{"formula": "Al1 B1 Cu2 Se4", "sg": "I4̄, No. 82", "case": "+3% uniaxial strain along [001]", "xc": "GW (G₀W₀@r²SCAN)", "calculated minimum direct band gap [eV]": 2.197}